AlSb, (100) film, about 14 Å thick, with As for the outermost Sb by r2SCAN+rVV10 (remark: doubtful) → density of states within about 0.2 eV of the Fermi level 0.395 states/eV per atom
SnSiGe2 (space group Pmn2_1, #31) by PBEsol (remark: doubtful) → density of states within about 0.2 eV of the Fermi level 0.032 states/eV per atom
TiNb2MoN4 (space group P-6m2), (11-20) surface, 7.3 Å film by PBEsol → density of states within about 0.2 eV of the Fermi level 0.675 states/eV per atom
AgPbSn (space group Fmmm, #69) by LDA → density of states within about 0.2 eV of the Fermi level 0.388 states/eV per atom
half-Heusler LiInSn (space group F-43m) by PBEsol (remark: doubtful) → density of states within about 0.2 eV of the Fermi level 0.065 states/eV per atom
L10 NiZn (space group P4/mmm), (110) surface, 7.7 Å film by PBE → density of states within about 0.2 eV of the Fermi level 0.521 states/eV per atom
FeNi2Zn (space group Pmmm, #47), (110)-oriented surface, 4.1 Å slab by PBE → density of states within about 0.2 eV of the Fermi level 0.511 states/eV per atom, spin polarisation near the Fermi level -26.43 %, largest spin moment on one atom 2.935 μB
NaSnS2 (space group R-3m, #166), (11-20)-oriented surface, 3.8 Å slab by PBE → density of states within about 0.2 eV of the Fermi level 0.568 states/eV per atom
WAlN2 (space group P3m1), (11-20) surface, 4.5 Å film by PBE → density of states within about 0.2 eV of the Fermi level 0.247 states/eV per atom
Sc2Co (space group I4/mcm, #140), (101)-oriented surface, 4.2 Å slab by r2SCAN → density of states within about 0.2 eV of the Fermi level 1.069 states/eV per atom
MnFe2Co (space group Imm2, #44), (010)-oriented surface, 6.0 Å slab by r2SCAN → density of states within about 0.2 eV of the Fermi level 0.828 states/eV per atom, spin polarisation near the Fermi level -64.32 %, largest spin moment on one atom 3.638 μB
Ag2CuSn (space group Pmn2_1, #31), (100)-oriented surface, 4.6 Å slab by LDA → density of states within about 0.2 eV of the Fermi level 0.503 states/eV per atom
WC-type vanadium(III) nitride (space group P-6m2, #187), (11-20)-oriented surface, 8.1 Å slab by PBE → density of states within about 0.2 eV of the Fermi level 0.621 states/eV per atom
B2 HfCo (space group Pm-3m, #221), (110)-oriented surface, 6.7 Å slab by PW91 → density of states within about 0.2 eV of the Fermi level 0.707 states/eV per atom, largest spin moment on one atom 0.006 μB
Heusler TiRu2Al (space group Fm-3m), (110) surface, 12.8 Å film by PBEsol → density of states within about 0.2 eV of the Fermi level 0.718 states/eV per atom
TaW, slab model of the (010) surface, roughly 9 Å in thickness, a {110} face of the cubic parent, outermost tantalum substituted with niobium by PBE → density of states within about 0.2 eV of the Fermi level 0.768 states/eV per atom
AgAl (space group R-3m), (10-11) surface, 10.2 Å film by LDA (remark: doubtful) → density of states within about 0.2 eV of the Fermi level 0.292 states/eV per atom
OsPtO4 (space group Cmmm, #65) by RPBE → density of states within about 0.2 eV of the Fermi level 0.494 states/eV per atom
LiAg2 (space group P2/m, #10) by PBEsol → density of states within about 0.2 eV of the Fermi level 0.275 states/eV per atom, shear modulus (Hill average) 25.85 GPa, Young's modulus (Hill average) 68.80 GPa
Bi (elemental bismuth), slab model of the (0001) surface, ca. 8 Å thick by PBEsol → density of states within about 0.2 eV of the Fermi level 0.119 states/eV per atom
MnP-type platinum monosilicide, (010)-oriented surface, 7.2 Å slab by LDA → density of states within about 0.2 eV of the Fermi level 0.369 states/eV per atom
HfSbCl (space group P3m1, #156) by LDA → density of states within about 0.2 eV of the Fermi level 0.551 states/eV per atom
WP (tungsten monophosphide) (space group I4_1md, #109) by PBE → density of states within about 0.2 eV of the Fermi level 0.550 states/eV per atom, mean Fermi velocity 4.640 10⁵ m/s
CuAl4 (space group Immm, #71), (001)-oriented surface, 7.0 Å slab by r2SCAN → density of states within about 0.2 eV of the Fermi level 0.398 states/eV per atom
4Hb-tantalum(IV) selenide, ultrathin sheet, 1-layer-thick film by PBE+D3(BJ) → density of states within about 0.2 eV of the Fermi level 0.611 states/eV per atom
TiTaC2 (space group R-3m), (11-20) surface, 9.3 Å film by WC → density of states within about 0.2 eV of the Fermi level 0.370 states/eV per atom
TiHfCN (space group P4/mmm, #123), (110)-oriented surface, 6.7 Å slab by PBE → density of states within about 0.2 eV of the Fermi level 0.315 states/eV per atom
Ge (germanium) (space group P6_3/mmc, #194) by r2SCAN+SOC → density of states within about 0.2 eV of the Fermi level 0.415 states/eV per atom, mean Fermi velocity 13.03 10⁵ m/s
TiNbO4 (space group Cmmm), (100) surface, 13.4 Å film by optB88-vdW → density of states within about 0.2 eV of the Fermi level 0.490 states/eV per atom
Ta2VC3 (space group I4/mmm, #139), (110)-oriented surface, 4.4 Å slab by PBE → density of states within about 0.2 eV of the Fermi level 0.452 states/eV per atom
Rh2Al9, (001) film, about 9 Å thick, with Pt for the outermost Al by r2SCAN → density of states within about 0.2 eV of the Fermi level 0.426 states/eV per atom
TaTe2 (space group P63/mmc), sheet, 2 layers by rSCAN → density of states within about 0.2 eV of the Fermi level 0.849 states/eV per atom